When AgW3 in Fm-3m (on the lattice of FeW3) is calculated with GGA-PBEsol, the mean distance to the nearest neighbour is 2.667 Å and the mean distance from the Ag site to its 8 nearest neighbours is 2.667 Å.
When tetragonal CoPd4Ni2Ag in #99 (in the unit cell of CoPd4Ni2Cu) is calculated with GGA-PBEsol, the mean distance to the nearest neighbour is 2.553 Å and the mean distance from the Ag site to its 12 nearest neighbours is 2.743 Å.